Simulation summary

TiMo2Te6 (R-3) by rVV10 => electronic density of states near the Fermi level (within about 0.2 eV) 0.573 states/eV per atom
InGa3P3Sb (P3m1), at 3 GPa by r²SCAN => change in cell volume -3.860 %
ScGaK2O4 (P2/m) by r²SCAN (remark: without LO-TO splitting) => ω_max(Γ) 569 1/cm
ordered Ga0.5Al0.5BN2 (Pm), biaxially strained by +3% in the (010) plane by r²SCAN => ΔE vs. the undeformed cell 30.08 meV per atom, average in-plane stress (σxx + σyy)/2 (tensile > 0) 19.01 GPa
PdFe3B2 (Fmm2) by PET-OMat-S (machine-learned potential) => average volume per atom 9.9 Å³ per atom
PdLa3Ba (Pm-3m) by PET-OMAD-S (machine-learned potential) => average volume per atom 38.9 Å³ per atom
Sr2GeS4 (P21/m) by rev-vdW-DF2 (remark: doubtful: it includes the strain energy of another functional's geometry) => E_form -1.55 eV per atom
Sn3Ge5 (P-4m2), +1.5% biaxial strain in the (110) plane by r²SCAN => electronic density of states near the Fermi level (within about 0.2 eV) 0.035 states/eV per atom, ΔE vs. the undeformed cell 3.756 meV per atom, average in-plane stress (σxx + σyy)/2 (tensile > 0) 1.451 GPa
CdHgTe2 (I-42d) by PET-OMAD-S (machine-learned potential) (remark: without LO-TO splitting) => ω_max(Γ) 150 1/cm
GaNaCs2H6 (Fm-3m) by LDA => lowest Γ-point phonon frequency excluding acoustic modes (imaginary reported as negative) 85.32 1/cm, mean clamped-ion dielectric constant 4.506, mean long-wavelength refractive index 2.123, birefringence n∥ − n⊥ relative to the optic axis 0.000
Cu2MgBaP2 (P-3m1) by PET-OMat-S (machine-learned potential) => average volume per atom 19.0 Å³ per atom
FeTi4 (I4/m) by EAM (force field) => modulus of rigidity (Hill average) 27.19 GPa, Hill-averaged Young's modulus 75.74 GPa, C11 172.7 GPa, C12 63.30 GPa, C13 115.0 GPa, C33 132.7 GPa
MgSnO3 (P21/m), -1.6% uniaxial strain along [010] by BEEF-vdW (remark: without LO-TO splitting) => ω_max(Γ) 680 1/cm
NiMg2O3 (Immm), ε_[100] = -1.5%, uniaxial by PBEsol+U => maximum atom-resolved spin moment 1.748 μB, ΔE vs. the undeformed cell 2.106 meV per atom, uniaxial stress σ (positive in tension) -4.832 GPa
ZnCaC2N4 (R-3m), 1/1 superlattice by PBEsol => modulus of rigidity (Hill average) 15.87 GPa, Hill-averaged Young's modulus 45.09 GPa, C11 96.94 GPa, C12 73.63 GPa, C13 71.39 GPa, C33 305.5 GPa
AuLuF6 (R-3) by SevenNet-l3i5 (machine-learned potential) (remark: doubtful: it relaxed to a cell whose proportions differ from the given one's by over 8%; without LO-TO splitting) => ω_max(Γ) 497 1/cm
ZnCu2GeTe4 (I-4), ε_[100] = -1%, uniaxial by PBEsol => lowest Γ-point phonon frequency excluding acoustic modes (imaginary reported as negative) 52.90 1/cm
CuPdSr2 (R3m) by HSE12 => electronic density of states near the Fermi level (within about 0.2 eV) 0.565 states/eV per atom, mean magnitude of the group velocity on the Fermi surface 5.585 10⁵ m/s
FeS (P63/mmc) by r²SCAN (remark: doubtful) => mean magnitude of the group velocity on the Fermi surface 2.756 10⁵ m/s
AlB2-type TiB2 by PBEsol+DMFT => largest paramagnetic-state d-shell local moment at long times 0.000 μB, largest instantaneous d-shell moment m_inst 1.553 μB, quasiparticle mass renormalisation 1.085
Au3AlRh2S6 (C2/m) by LDA => calculated electronic band gap 0.96 eV
Hf3TeSe8 (R-3m) by rVV10 => E_form -0.92 eV per atom
Y2BaO4 (Fd-3m) by HSE06 (remark: without LO-TO splitting) => ω_max(Γ) 570 1/cm
ordered Ti0.5Hf0.5B (Amm2) by vdW-DF-cx => electronic density of states near the Fermi level (within about 0.2 eV) 0.565 states/eV per atom, mean magnitude of the group velocity on the Fermi surface 3.676 10⁵ m/s
PtTiSi (P63mc) by LDA => electronic density of states near the Fermi level (within about 0.2 eV) 0.334 states/eV per atom, modulus of rigidity (Hill average) 75.59 GPa, Hill-averaged Young's modulus 199.6 GPa, ΔE relative to Pnma 91.66 meV per atom, polycrystalline Poisson's ratio ν (Hill average) 0.320, speed of sound (longitudinal, polycrystalline) 5.296 km s⁻¹
Cr2VS6 (P-31m) by r²SCAN+rVV10 => electronic density of states near the Fermi level (within about 0.4 eV) 0.476 states/eV per atom, spin polarization near the Fermi level 75.18 %, highest Γ-point phonon frequency of the simulation cell 344.7 1/cm, maximum atom-resolved spin moment 2.600 μB
Ni2GeO4 (Fd-3m), +1% biaxial strain in the (001) plane by PBEsol+DMFT => largest paramagnetic-state d-shell local moment at long times 1.876 μB, largest instantaneous d-shell moment m_inst 1.909 μB
SrGe2 (R-3m) by r²SCAN (remark: doubtful) => basal-plane Drude plasma energy ħω_p 1.407 eV
AlSb (P63/mmc) by LDA => electronic density of states near the Fermi level (within about 0.2 eV) 0.380 states/eV per atom, mean magnitude of the group velocity on the Fermi surface 7.715 10⁵ m/s
ZrMg2O4 (C2/m) by SCAN => calculated electronic band gap 4.43 eV
ordered Ga0.5Al1.5PBi (R3m), biaxially strained by -1.5% in the (0001) plane by r²SCAN => lowest Γ-point phonon frequency excluding acoustic modes (imaginary reported as negative) 29.94 1/cm
PtNaRbC2 (P3m1) by PBEsol (remark: doubtful) => mean clamped-ion dielectric constant 14.63, mean long-wavelength refractive index 3.825